AgPd₄ (R3̄m), neutral vacant Pd site (Va_{Pd}) (next to 12 Pd), 35-atom cell, Pd-rich growth conditions by r2SCAN -> defect formation enthalpy ΔHf 1.26 eV
SnGaZnSb₃ (Imm2), (0 1 0) face, 8.9 Å slab by r2SCAN -> ionization potential (IP) 4.65 eV